First-principles data

* cobaltous oxide (No. 36): PBEsol lattice parameter a 3.106 Å, b lattice parameter 5.098 Å, cell parameter along the c axis 5.293 Å, crystallographic density D_x 5.939 g/cm³, mean nearest-neighbor separation 1.887 Å; vs expt.: CoO (rock salt, Fm-3m): density 6.44 g/cm³ (303 K, X-ray density)
* ordered In0.5Al0.5Sb (No. 115): PBEsol theoretical bandgap energy 0.5 eV
* ZrTiCrN3 (No. 44): SevenNet-0 (machine-learned potential) incompressibility 263 GPa
* Sn3GeSi2N8 (No. 6), -0.8% biaxial strain in the (010) plane: PBE0@PBE theoretical bandgap energy 3.2 eV
* NbHf2C2N (P3m1): MACE-MPA-0 (machine-learned potential) stiffness matrix element C44 183.4 GPa, Poisson's ratio from the Hill-averaged bulk and shear moduli 0.242, polycrystalline longitudinal sound velocity 6.717 km/s, polycrystalline shear wave velocity 3.920 km/s, elastic-constant Debye temperature T_D 566.8 K
* Ga2In2Se3Te (No. 156): PBE+D3(BJ) (remark: without LO-TO splitting) ω_max(Γ) 257 cm⁻¹
* SnMgNa2 (No. 194), +2% uniaxial strain along [0001], other dimensions held: PBEsol strain-induced change in total energy 1.047 meV per atom, longitudinal stress in uniaxial tension (+) or compression (−) 0.709 GPa
* Al3PAs2 (No. 44): LDA directionally averaged hole effective mass (harmonic mean) 0.269 m_e
* Pb3ZrTi2O9 (Cmmm), at 6 GPa: PBE electron band mass 0.67 m_e
* Zn5MgO6 (No. 8), +3.6% uniaxial strain along [001]: MACE-MPA-0 (machine-learned potential) atomic volume 12 Å3/atom
* AlInSc2N4 (No. 10), +5.4% shear strain between [100] and [010]: PBEsol (remark: doubtful) electron band mass 0.53 m_e
* ordered CrP0.5As0.5 (No. 31), +3% uniaxial strain along [010], other dimensions held: MACE-MPA-0 (machine-learned potential) strain-induced change in total energy 8.599 meV per atom, longitudinal stress in uniaxial tension (+) or compression (−) 6.464 GPa